compound  symmetry  method  enthalpy of formation [eV atom⁻¹]
Hf₃O₂Zr₃  #5  DFT (PBEsol)  -1.48